1. amorphous In-Ga-Zn oxide (In:Ga:Zn = 3:2:1), Ga atom (neighbours O at 1.88, 1.89, 1.92 and 2.00 Å; H at 1.70 Å; nearest metal Zn at 3.02 Å; 1.7 Å from the defect) at an O vacancy holding one H (charge -1; as H on metal; the missing O was bonded to 2 In and 2 Ga; nearest metals In at 2.0 Å, In at 2.3 Å, Ga at 2.3 Å, Ga at 2.3 Å and In at 2.9 Å): LAK on r²SCAN geometries (remark: such values missed their lab check; a learned potential made the glass; it may ionize in a larger cell; metals trap two of the electrons, and in HSE06 such forms are almost never as stable as charge +1) gallium-71 quadrupolar coupling C_Q 18.0 MHz, EFG tensor asymmetry 0.34
2. gas-phase electron-impact dissociative ionization e + CoOBr → CoBr⁺ + O + 2e: CCSD(T)//ωB97X-D3(BJ) (remark: not checked against measurements; a large triples correction) thermochemical threshold Eth(0 K) 12.96 eV
3. 4H-SiC (P63mc) with a substitutional N concentration of 1.3×10²¹/cm³ (2.78% of Si lattice sites), uncharged dopants in a regular array, each on a quasi-cubic site next to 4 carbon atoms, r2SCAN lattice as before doping, mirror-only site symmetry, SOC ignored: DFT (r2SCAN) (remark: not checked against measurements; another form is close in energy, and other methods may prefer it) total magnetization per dopant atom 1 Bohr magnetons, N magnetic moment 0.23 Bohr magnetons, magnetization on the sites adjacent to N 0.27 Bohr magnetons
4. bare Ru(0001), reaction Ru(PhEt)(Et-chd) → Ru(PhEt)* + Et-chd* (Ru(PhEt)(Et-chd) = (1-ethyl-1,4-cyclohexadiene)(ethylbenzene)ruthenium) at a full inhibitor layer of acetic acid (bound by AcOH → C2H3O2* + ½ H2; 7.6 per nm²), 1.57 nm² cell, gas at 10 Pa: transition-state theory on r²SCAN+rVV10 (remark: not checked against measurements; a structure isn't fully relaxed; a surface atom is drawn up, over an unknown barrier; from a constrained structure, not a true saddle; its electronic state is in doubt; the final products' energy is unknown; with estimated vibrations) log10(r_net / s⁻¹) per site at 150 °C, competing reactions neglected -70.8, log10(r_net / s⁻¹) per site at 250 °C, competing reactions neglected -57.3, log10(r_net / s⁻¹) per site at 350 °C, competing reactions neglected -48.1
5. the aqueous equilibrium [Bi(H2O)8]³⁺ + C6H4O2²⁻ ⇌ [Bi(C6H4O2)(H2O)3]⁺ + 5 H2O, ligand, in any protonation state: catecholate: PBE0-D3(BJ)/SMD//B3LYP-D4 with 12 explicit outer waters (remark: the same calculation in ωB97M-V/SMD missed its lab check; the method's mean absolute error on like measurements is 2.2 log units) log stability constant (log₁₀ K) at 25 °C 24.3
6. the gas-phase dissociation YFCl2 → YFCl + Cl: PBE0-D3(BJ)//ωB97X-D3(BJ) (remark: not checked against measurements) energy required to break the bond at T = 0 K 5.22 eV
7. ZrO2 (space group Pca21), C on Zr's site: r²SCAN with HSE06 band edges (remark: the carriers may be the host's own; a charge may not be stable; a further charge may be stable) maximum stable charge state 4 e
8. cubic Y2O3, vacancy-hydrogen pair (V_O–H_i), in the q = -1 charge state: DFT (r2SCAN) (remark: such values missed their lab check, which had only other elements) defect-induced change in the 3d binding energy of one yttrium atom 1.2 Å from the center of the defect (initial-state model, relative to the perfect crystal) -0.23 eV, defect-induced change in the 3d binding energy of one yttrium atom 2.8 Å from the center of the defect (initial-state model, relative to the perfect crystal) -0.33 eV, defect-induced change in the 3d binding energy of one yttrium atom 2.9 Å from the center of the defect (initial-state model, relative to the perfect crystal) -0.27 eV, defect-induced change in the 3d binding energy of one yttrium atom 3.1 Å from the center of the defect (initial-state model, relative to the perfect crystal) -0.20 eV, defect-induced change in the 3d binding energy of one yttrium atom 3.2 Å from the center of the defect (initial-state model, relative to the perfect crystal) -0.19 eV, initial-state Y 3d ΔBE referenced to the defect-free host (1 atom, distance to defect center 4.1 Å, algebraic minimum over 2 nonequivalent sites at that distance) -0.35 eV
9. a-In-Ga-O (In:Ga = 1:1) containing an F_i defect, fluoride when the charge is -1, F bridging Ga, Ga and In at 2.02, 2.06 and 2.40 Å respectively, Fermi level at the CB minimum, μ_F taken from ½F2: DD-PBE0 (remark: a learned potential made the glass; not checked against measurements; one site in one model) charged-state formation energy (q = -1) -3.31 eV
10. dissociation of adsorbed Si3H8 into adsorbed SiH3SiH2 and SiH3 on the Si-terminated NbSi2(10-12) surface: optB88-vdW//rev-vdW-DF2 (remark: not checked against measurements) surface reaction energy ΔE, each adsorbate in its own cell -0.96 eV
11. gas-phase dissociative ionization e⁻ + SnH2(thf) → SnH(thf) + H⁺ + 2 e⁻, thf: tetrahydrofuran: B2GP-PLYP-D3(BJ)//ωB97X-D3(BJ) (remark: not checked against measurements) thermochemical threshold Eth(0 K) 16.25 eV
12. reaction Ru(chd)(CO)3(g) + 2 [Al(CH3)2Cl]2(g) → RuAl2(s) + 2 Al(CH3)Cl2(g) + chd(g) + 3 CO(g) + 6 CH3(g), chd: 1,3-cyclohexadiene: r²SCAN+rVV10//rev-vdW-DF2 (remark: this method missed its lab check, putting depositions too far uphill) reaction energy (electronic) 13.70 eV, ΔG at 200 °C with each gas at 1 bar 6.58 eV, ΔG at 300 °C with each gas at 1 bar 5.27 eV, ΔG at 400 °C with each gas at 1 bar 3.99 eV
13. one Rh atom on free-standing monolayer 1T-HfS2 with one S vacancy in the upper face: r²SCAN+rVV10 (remark: this method missed its lab check; may not be converged) adsorption energy at the most stable site, relative to the isolated atom (positive = bound) 5.51 eV, ETS (through-sheet penetration, free atom = 0) -4.08 eV, E_f at the lowest-energy site (μ_Rh = bulk Rh) 0.28 eV, transition-state energy for passing through the sheet, relative to bulk Rh 1.70 eV, energy of the lowest-energy site referenced to the adatom on the pristine sheet -1.31 eV, energy at the through-sheet saddle point with respect to an adatom on the defect-free sheet 0.12 eV
14. amorphous In-Zn-O with In:Zn = 1:3, O atom (bonded to 4 Zn; 3.00 Å from the defect) at interstitial H (charge -1; as H on metal; nearest metals Zn at 1.7 Å, Zn at 1.7 Å, Zn at 2.6 Å, In at 3.0 Å and Zn at 3.1 Å): HSE06 on r²SCAN geometries (remark: such values missed their lab check; a learned potential made the glass; usually not the lowest form at this charge; includes a lasting rearrangement of the glass) NQCC C_Q for ¹⁷O 2.47 MHz
15. gas-phase reaction [InFCl2]2 → 2 InFCl2: CCSD(T)//PBE0-D3(BJ) dissociation enthalpy at 298 K 199.7 kJ/mol
16. the aqueous cleavage of the Si-H bond of Si(GeH3)(OH)2-H (a cluster model of SiGe) by HF, 3 further explicit waters, etchant at 1 mol/L, associative path: LC-ωPBE-D3(BJ)/SMD//B3LYP-D4 (remark: this method missed its lab check) Gibbs free energy of the reactant complex relative to the separated reactants at 25 °C 20.0 kJ/mol, free energy of TS1 with respect to the isolated reactants at 25 °C (Si–F formation with 2 H transfers) 51.2 kJ/mol, ΔG(separated reactants → intermediate adduct) at 25 °C 48.6 kJ/mol, G_rel of the second TS (Si–H bond rupture with H transfer, 25 °C, zero at the isolated reactants) 72.4 kJ/mol, ΔGPC relative to isolated reactants (T = 25 °C) -84.0 kJ/mol
17. unsupported 6-cation-layer (001) slab cleaved from ferroelectric o-HfO2 (Pca21), polar axis along c, under +1.5% biaxial strain, 1 OH⁻ adsorbed on the positive surface and 1 H⁺ on the negative surface per 27 Å² cell: r²SCAN+rVV10 (remark: the same calculation in HSE06 missed its lab check; sensitive to the arrangement of H; the k-mesh can miss a band edge) ionisation energy from the bulk band edge (polarisation's positive face) 6.93 eV, ionization energy from the bulk VBM at the negative polar surface 6.63 eV
18. cation-deficient wurtzite Al0.67Sc0.33N with 4.17% of cation sites vacant to compensate Si on 12.5% of cation sites, 0 GPa, Al24Sc16Si6N48 quasirandom supercell, single configuration, one polar domain: DFT (LDA) (remark: not checked against measurements) e33 2.41 C/m2, e31 -0.55 C/m2, e15 -0.30 C/m2, piezoelectric stress constant e31,f of a clamped thin film -2.00 C/m2
19. Si–Si bond scission by HF2⁻ in water for the silicon model cluster SiH(SiH3)(OH)–SiH3, 3 additional explicit H₂O, etchant at 1 mol L⁻¹, alternative pathway (associative) rather than the lowest found: ωB97M-V/SMD//B3LYP-D4 (remark: this method missed its lab check) Gibbs free energy barrier at 25 °C (largest rise from the reactants or any preceding minimum) 69.2 kJ/mol
20. gas-phase ion-pair formation e⁻ + AlMe(NHMe) → AlMe⁺ + NHMe⁻ + e⁻: CCSD(T)//ωB97X-D3(BJ) (remark: not checked against measurements) thermochemical threshold Eth(0 K) 10.07 eV
21. amorphous-phase InGaZnO4, Zn atom (neighbours O at 1.89, 2.06, 2.07, 2.07 and 2.31 Å; nearest metal In at 2.98 Å; 3.09 Å from the defect) at interstitial H (charge +1; as a hydroxyl; nearest metals Zn at 2.3 Å, In at 2.5 Å, Zn at 2.6 Å, Ga at 2.6 Å and Zn at 2.8 Å): LAK on r²SCAN geometries (remark: such values missed their lab check; a learned potential made the glass) electric quadrupole interaction constant C_Q(⁶⁷Zn) -17.1 MHz, EFG tensor asymmetry 0.34
22. vacancy of Pb paired with a vacancy of O at the head-to-tail 90° domain wall on (101) in tetragonal PbTiO3, charge 0, defect at (0, 0, 0) and (-0.5, 0, -0.5) of the non-polar parent's cell, one defect per 89 Å² of wall: r²SCAN+rVV10 (remark: not checked against measurements; a lower bound) overall barrier to wall passage through the defect, lower-barrier direction 0.282 eV, maximum cumulative energy rise as the domain wall passes the defect, harder direction 0.283 eV, barrier to domain-wall motion in the defect-free reference, same wall area 0.043 eV
23. single Cu adatom on Cu(100) with 25% of the surface-layer atoms replaced by W: transition-state theory on r²SCAN+rVV10 with PBEsol's prefactor (remark: not checked against measurements; the added element's arrangement is assumed; the prefactor is assumed, and may be tenfold off) exchange rate per path with a surface atom at 25 °C 2300 s⁻¹, exchange rate per path with a surface atom at 100 °C 160000 s⁻¹, exchange rate per path with a surface atom at 250 °C 2.1e+07 s⁻¹, exchange rate per path with a surface atom at 400 °C 3.1e+08 s⁻¹
24. gas-phase ion-pair formation e⁻ + InF3(OMe2) → InF3⁻ + Me2O⁺ + e⁻: r²SCAN-D4//ωB97X-D3(BJ) (remark: not checked against measurements) thermochemical threshold Eth(0 K) 8.09 eV
25. amorphous In-Ga-Zn oxide (In:Ga:Zn = 4:2:3), O atom (bonded to 2 In and 2 Zn; 3.74 Å from the defect) at an O vacancy holding two H (charge +2; as one H on metal and a hydroxyl; the missing O was bonded to 2 In and 2 Ga; nearest metals Ga at 1.8 Å, Ga at 2.2 Å, In at 2.4 Å, In at 2.5 Å and Zn at 3.5 Å): HSE06 on r²SCAN geometries (remark: such values missed their lab check; a learned potential made the glass) NQCC C_Q for ¹⁷O 3.09 MHz
26. (110)-oriented silicon with hydrogen surface termination outside the reaction site, band of the Si-H stretch of SiH bonded to three Si (2 modes per cell) at the reacting site after the step SiH2Cl* → SiH* + HCl(g) (at two bonded surface atoms (Si-SiH2Cl and Si-H)), 1.3 nm² supercell: r²SCAN+rVV10 (remark: not checked against measurements; this method's intensities are noisy on Si and Ge, and weak ones by twofold or more; the product may have lower forms) IR intensity per cell with the field normal to the surface 10 km/mol
27. Al(C2H5)2 on Al-terminated RuAl(100): rev-vdW-DF2 nearest surface Ru distance from adsorbate Al 2.50 angstrom, shortest aluminum-aluminum bond from adsorbate to surface 2.59 angstrom, nearest surface Al distance from adsorbate C 2.38 angstrom, maximum Al–C bond distance in the adsorbate 2.10 angstrom, C–C bond length in the adsorbate 1.54 angstrom
28. zinc selenide (ZnSe), arsenic at an interstitial site (As_i): hybrid DFT (HSE06) nearest-neighbor As-Zn distance (charge state +1) 2.32 angstrom, nearest-neighbor As-Zn distance (charge state 0) 2.34 angstrom, nearest-neighbor As-Zn distance (charge state -1) 2.31 angstrom
29. thermally activated (plasma-free) ALD of NiSi on NiSi(111) exposing both Ni and Si, half-cycles in the order Ni(CH2CHCH2)2, Si3H8, doses: 10 Pa for 2 s then 100 Pa for 10 s, with 5 s purges: a mean-field microkinetic model on optB88-vdW//rev-vdW-DF2 (worse than guessing on published processes) (remark: this model missed its lab check; growth from the precursor alone may be false; the model has no sink for the precursor's carbon, so any that stays limits growth; no growth of NiSi, with solid C favoured; that may be false, as this functional puts deposition too far uphill) net growth per cycle (GPC) of Ni at 200 °C 0.026 atoms/nm², net growth per cycle (GPC) of Si at 200 °C 0.026 atoms/nm²
30. zinc oxide (ZnO), cobalt at an interstitial site (Co_i), ground-state configuration along the migration path: DFT (PBEsol) (remark: a rival form or path lies close; not checked against measurements) V_rel (q = +2, EF = VBM) 13.7 Å3, relaxation volume at charge +2, Fermi level at the bottom of the conduction band 16.9 Å3
31. bare Ir(111) slab, surface Ir atom (bonded to 9 Ir; level with the surface's top heavy atom; one of 16 alike): RPBE ΔSCF on r²SCAN+rVV10 geometries Ir 4f7/2 core-level binding energy relative to EF (calibrated against one experimental peak) 60.34 eV, Ir 4f7/2 binding energy shift relative to the substrate peak -0.47 eV
32. single-atom Na on a free-standing graphene monolayer with a C divacancy: HSE06+rVV10 on r²SCAN+rVV10 geometries (remark: the same calculation in r2SCAN+rVV10 missed its lab check) adsorption energy at the most stable site, relative to the isolated atom (positive = bound) 1.95 eV, ETS (through-sheet penetration, free atom = 0) 2.30 eV, energy of the lowest-energy site referenced to the adatom on the pristine sheet -1.15 eV, energy at the through-sheet saddle point with respect to an adatom on the defect-free sheet 3.10 eV